Computed values

thermal atomic layer deposition of W on W(110) from WBr5 and B2H6, with WBr5 dosed first, doses: 10 Pa for 2 s then 100 Pa for 10 s, with 5 s purges
functional: a mean-field microkinetic model on r²SCAN+rVV10//rev-vdW-DF2 (worse than guessing on published processes)
remark: this model missed its lab check; no growth of W; that may be false, as this functional puts deposition too far uphill
net W GPC at 100 °C: 0.00 atoms/nm²
net W GPC at 200 °C: 0.00 atoms/nm²